DFT results

Sc2ZnAl (Fm-3m), Zn(Al)× center, relative to the pure elements, supercell of 32 atoms by PBEsol (remark: doubtful) -> formation energy E_f 0.2 eV
Pd3P2S8 (P-3m1), S(Pd)× center, relative to the pure elements, supercell of 26 atoms by MACE-MPA-0 (machine-learned potential) (remark: doubtful: it includes the strain energy of another functional's geometry) -> formation energy E_f 2.0 eV
GaAlO3 (R-3), V(Al)× center, relative to the pure elements, supercell of 40 atoms by PET-OMat-S (machine-learned potential) -> formation energy E_f 11.5 eV
MAX-phase Nb2GaC, Ga(Nb)× center, relative to the pure elements, supercell of 32 atoms by r2SCAN -> formation energy E_f 3.2 eV
ordered Ga0.625Al0.375As (P3m1), V(Ga)× center (site 3 of 5), relative to the pure elements, supercell of 48 atoms by PBEsol (remark: doubtful: it includes the strain energy of another functional's geometry) -> formation energy E_f 3.6 eV
GeSi3C3Sn (P3m1), V(C)× center (site 2 of 3), relative to the pure elements, supercell of 32 atoms by PBEsol (remark: doubtful) -> formation energy E_f -1.1 eV
rutile (TiO2), H(i)× center, oxygen-rich, 24 atoms/cell by PBE (remark: doubtful: it includes the strain energy of another functional's geometry) -> formation energy E_f 0.6 eV
InGaAlN3 (P3m1), In(Ga)× center, biaxially strained by -1.5% in the (0001) plane (ordered-cell indices), supercell of 24 atoms, chemical potentials of the pure elements by PET-OMat-S+D3(BJ) (machine-learned potential) -> formation energy E_f 1.5 eV
ordered Ge0.5Si0.5O2 (C222_1), Si(Ge)× center, relative to the pure elements, supercell of 24 atoms by MACE-MPA-0 (machine-learned potential) -> formation energy E_f -3.6 eV
TaMoSe4 (P-6m2), Cu(i)× center, relative to the pure elements, supercell of 24 atoms by PBE+D3(BJ) -> formation energy E_f 0.4 eV
IrO2 (P42/mnm), neutral O interstitial, 24-atom cell, Ir-rich by SevenNet-0 (machine-learned potential) -> formation energy E_f 3.3 eV
2H-WTe2, V(Te)× center, tellurium-rich, 24 atoms/cell by rev-vdW-DF2 -> formation energy E_f 2.8 eV